First-principles data

SevenNet-l3i5 (machine-learned potential) run on Sc2Pd3Pt intermetallic [R-3m, No. 166] finished: K0 = 155 GPa